DFT results

HSE06 hybrid DFT run on γ-molybdenum monocarbide finished: DOS within ~0.4 eV of EF = 0.171 states/eV per atom